Calculated properties

Crystal, Space group, System, Functional, Remark, Result
wurtzite AlN, P63mc, "O on N's site next to O on N's site, charge -1, spin 1/2, about C1 symmetry, nucleus: Al with 3 N at 1.94 to 1.98 Å and 1 Al at 2.54 Å, 3.0 Å from the atom with the most spin", r2SCAN on HSE06 geometries, this charge is never the stable one, quadrupole coupling constant CQ(²⁷Al) -9.16 MHz; N↑ − N↓ in the atom's Voronoi cell 0.156 electrons
α-Al2O3, R-3c, "Pt on Al's site, charge -2, spin 1/2, about C1 symmetry, nucleus: Al with 6 O at 1.86 to 1.97 Å, 4.59 Å from the atom with the most spin", PBEsol on HSE06 geometries, this charge is never the stable one, quadrupole coupling constant CQ(²⁷Al) 1.62 MHz; N↑ − N↓ in the atom's Voronoi cell 0.003 electrons
bixbyite Y2O3, -, "Al-H pair (Al_Y–H_i), charge +2, spin 1/2, on the Y site with 6 O at a mean 2.28 Å, about C1 symmetry, nucleus: Al with 4 O at 1.80 to 1.82 Å, part of the defect, 3.09 Å from the atom with the most spin", PBEsol on HSE06 geometries, "the sign means little, as η is near 1", quadrupole coupling constant CQ(²⁷Al) 5.70 MHz